Simulation summary

PBEsol gives spinel zinc indate (uniaxial [110] strain of +2%, laterally clamped) (remark: doubtful) a directional harmonic mean hole mass ⟨1/m_h*⟩⁻¹ of 1.562 m_0. PBE predicts that tetragonal Sc₂O₂Se [I4/mmm] has a directional harmonic mean hole mass ⟨1/m_h*⟩⁻¹ of 0.501 m_0. PBE gives tetragonal hafnium titanium oxide (Hf₂TiO₆) [I4/mmm] (pressurized to 4 GPa) (remark: doubtful) a directional harmonic mean hole mass ⟨1/m_h*⟩⁻¹ of 0.670 m_0. PBEsol predicts that Sn3Ge2SiN8 [Pm] (+1.5% uniaxial strain along [100]) (remark: doubtful) has a directional harmonic mean hole mass ⟨1/m_h*⟩⁻¹ of 1.647 m_0. PBE gives monoclinic indium scandium nitride (InScN₂) [Cm] (remark: doubtful) a directional harmonic mean hole mass ⟨1/m_h*⟩⁻¹ of 0.649 m_0. rSCAN gives trigonal HfSiC₂ [P3m1] (constrained to the TiSiC₂ lattice) a directional harmonic mean hole mass ⟨1/m_h*⟩⁻¹ of 2.490 m_0. PBEsol predicts that tetragonal Cd₂TeSe [P4̄m2] (-3.6% equibiaxial strain in (110), other strain components zero) has a directional harmonic mean hole mass ⟨1/m_h*⟩⁻¹ of 0.141 m_0, a strain-induced change in total energy of 28.57 meV atom⁻¹ and an average in-plane stress (σ_xx + σ_yy)/2 (tensile > 0) of -4.184 GPa. PBEsol predicts that rhombohedral B₅AlN₆ [R3] has a directional harmonic mean hole mass ⟨1/m_h*⟩⁻¹ of 0.771 m_0. LDA gives cubic cesium tin bromide [Pm3̄m] (+1% (110) biaxial strain) (remark: doubtful: the gap is so narrow that the bands may be inverted) a directional harmonic mean hole mass ⟨1/m_h*⟩⁻¹ of 0.031 m_0. PBE+D3(BJ) predicts that wurtzite cadmium selenide has a directional harmonic mean hole mass ⟨1/m_h*⟩⁻¹ of 0.199 m_0. In the lab, it shows a hole mass of 0.6 m_e. GFN1-xTB (tight binding) predicts that Cu4ClI3 [Cm] (+1.8% shear strain between [001] and [010]) has a directional harmonic mean hole mass ⟨1/m_h*⟩⁻¹ of 1.298 m_0, a strain-induced change in total energy of 0.441 meV atom⁻¹ and a shear stress component of 0.285 GPa. PBEsol predicts that trigonal cadmium beryllium selenide (Cd₂BeSe₃) [P3m1] has a directional harmonic mean hole mass ⟨1/m_h*⟩⁻¹ of 0.240 m_0, a modulus of rigidity (Hill average) of 18.46 GPa, a Hill-averaged Young's modulus of 49.91 GPa, an elastic modulus C11 of 75.98 GPa and an elastic modulus C12 of 39.97 GPa. PBEsol gives Li3AsO4 [Pmn21] a directional harmonic mean hole mass ⟨1/m_h*⟩⁻¹ of 2.836 m_0. LDA predicts that rhombohedral lanthanum scandium bismuth oxide (LaScBi₂O₆) [R3] (remark: doubtful) has a directional harmonic mean hole mass ⟨1/m_h*⟩⁻¹ of 1.653 m_0. LAK gives tetragonal BeSeO₄ (beryllium selenate) [I4̄] (remark: doubtful) a directional harmonic mean hole mass ⟨1/m_h*⟩⁻¹ of 2.650 m_0. LDA predicts that rhombohedral RbNaO₈Br₂ [R3m] (remark: doubtful) has a directional harmonic mean hole mass ⟨1/m_h*⟩⁻¹ of 2.018 m_0. PBE predicts that rhombohedral yttrium indium aluminum nitride (Y₂In₃Al₂N₇) [R3m] has a directional harmonic mean hole mass ⟨1/m_h*⟩⁻¹ of 0.911 m_0. PBE+D3(BJ) gives ZrCl4 [P2/c] (remark: doubtful) a directional harmonic mean hole mass ⟨1/m_h*⟩⁻¹ of 1.855 m_0. PBE gives a nanosheet of vanadium rhenium selenide (VReSe₄) a directional harmonic mean hole mass ⟨1/m_h*⟩⁻¹ of 1.491 m_0. rev-vdW-DF2 gives orthorhombic Ge₂SSe [Pmn2₁] (+2.4% (010) biaxial strain) (remark: doubtful) a directional harmonic mean hole mass ⟨1/m_h*⟩⁻¹ of 1.333 m_0. PBE+D3 gives KNaH2Te2 [Pm] (+3.6% uniaxial strain along [010], other dimensions held) a directional harmonic mean hole mass ⟨1/m_h*⟩⁻¹ of 0.671 m_0. PBE gives monoclinic Lu₂Si₂O₇ (lutetium pyrosilicate) [C2/m] (+1% (001) biaxial strain) (remark: doubtful) a directional harmonic mean hole mass ⟨1/m_h*⟩⁻¹ of 2.574 m_0. mBJ gives CsRbPb2I6 [P4/mmm] a directional harmonic mean hole mass ⟨1/m_h*⟩⁻¹ of 0.161 m_0. mBJ gives PbAl2TiO6 [P4/mmm] (remark: doubtful) a directional harmonic mean hole mass ⟨1/m_h*⟩⁻¹ of 2.902 m_0.